DFT results

Within r²SCAN+D3(BJ), ordered Mg0.5Cd0.5S [R-3m] is found to have a heat of formation of -0.97 eV per atom.

Within SevenNet-l3i5 (machine-learned potential), Ir1 V3 Zr2 [R-3m] is found to have a heat of formation of -0.38 eV per atom.

Within PBEsol+D3(BJ), Cu1 O3 Si1 [Pmma] (remark: not the ground state; doubtful: it includes the strain energy of another functional's geometry) is found to have a heat of formation of -1.78 eV per atom.

ordered Mo1.5W1.5Pt [R32] was studied in SevenNet-l3i5 (machine-learned potential), where its heat of formation equals -0.10 eV per atom.

C1 Nb1 Ru1 [P3m1] was studied in optB88-vdW (remark: doubtful: it includes the strain energy of another functional's geometry), where its heat of formation equals -0.08 eV per atom.

Ag1 B1 O2 [C2/c] was studied in DFT-LDA (remark: doubtful: it includes the strain energy of another functional's geometry), where its heat of formation equals -1.68 eV per atom.

Within HSE06 hybrid DFT, Ga5 Ir1 Sc3 [P-62m] is found to have a heat of formation of -0.85 eV per atom.

Within DFT-LDA, BaZnGe [P63/mmc] is found to have a heat of formation of -0.51 eV per atom.

Within r2SCAN meta-GGA, Ac4N2O3 [C2/m] is found to have a heat of formation of -2.47 eV per atom.

Within PET-OMAD-S (machine-learned potential), L10 VPt is found to have a heat of formation of -0.58 eV per atom.

Ag1 Li1 O4 Sr2 [P4/mmm] was studied in DFT (PBEsol), where its heat of formation equals -1.92 eV per atom.

In3 La2 Zn1 [Cm] was studied in DFT (PBEsol), where its heat of formation equals -0.52 eV per atom.

Al2 Cd1 N8 P2 Zn3 [P1] was studied in vdW-DF-cx (remark: doubtful: it includes the strain energy of another functional's geometry), where its heat of formation equals -0.82 eV per atom.

Within DFT (PBEsol), ordered RuAl0.75Ga0.25 [Im-3m] is found to have a heat of formation of -0.55 eV per atom.

Within r2SCAN meta-GGA, La2Ru3Pt [R-3m] is found to have a heat of formation of -0.44 eV per atom.

Mg2OS [Pmmn] was studied in DFT-LDA, where its heat of formation equals -2.26 eV per atom.

Within DFT-LDA, Zn2GaBiO6 [R3] (remark: doubtful: it includes the strain energy of another functional's geometry) is found to have a heat of formation of -1.70 eV per atom.

Within AM05, Ba1 Li2 Sb2 Sr1 [P-3m1] is found to have a heat of formation of -0.93 eV per atom.

La2TeS [P63/mmc] was studied in r2SCAN meta-GGA, where its heat of formation equals -2.14 eV per atom.

Within r2SCAN meta-GGA, Ba2 Ge1 Mg3 [R-3m] is found to have a heat of formation of -0.23 eV per atom.

Within MACE-MPA-0 (machine-learned potential), Al1 Cu2 Ga1 Te4 [I-4] is found to have a heat of formation of -0.34 eV per atom.

Within rev-vdW-DF2, Ag3 Al1 [I4/mmm] (remark: doubtful: it includes the strain energy of another functional's geometry) is found to have a heat of formation of -0.05 eV per atom.

ScNbAl4 [F-43m] was studied in LAK, where its heat of formation equals -0.52 eV per atom.

Ag1 In3 Ir1 Ti3 [P-6] was studied in DFT (PBEsol), where its heat of formation equals -0.35 eV per atom.

BaSr2TiSn2O9 [P3m1] was studied in r2SCAN meta-GGA, where its heat of formation equals -2.78 eV per atom.

Within optB88-vdW, Hf3 N3 Ti1 [R3m] (remark: doubtful: it includes the strain energy of another functional's geometry) is found to have a heat of formation of -1.81 eV per atom.

Within r2SCAN meta-GGA, Mg1 Ni4 Zr1 [F-43m] is found to have a heat of formation of -0.38 eV per atom.

Cl2 F4 Rb2 S1 [I4/m] was studied in mBEEF, where its heat of formation equals -1.87 eV per atom.

Within DFT (PBEsol), AlVO4 [Cmcm] is found to have a heat of formation of -2.67 eV per atom.

Al1 Hf1 Ir1 Mg1 [F-43m] was studied in r2SCAN meta-GGA, where its heat of formation equals -0.73 eV per atom.

Within r2SCAN meta-GGA, La1 P2 Ru2 [I4/mmm] (remark: doubtful) is found to have a heat of formation of -1.16 eV per atom.

Within PET-OMat-S (machine-learned potential), Cu2 Ir1 Ti1 [Fm-3m] is found to have a heat of formation of -0.14 eV per atom.